First-principles data

* ZrHf<sub>2</sub>CN<sub>2</sub> in Immm, no. 71: PET-OMat-S (machine-learned potential) (remark: without LO-TO splitting) highest phonon wavenumber at q = 0 (without LO–TO splitting) 591 cm-1
* Al<sub>3</sub>Ni<sub>2</sub>Ru<sub>3</sub>Ti<sub>2</sub> in P4mm, no. 99: PBEsol (remark: without LO-TO splitting) highest phonon wavenumber at q = 0 (without LO–TO splitting) 398 cm-1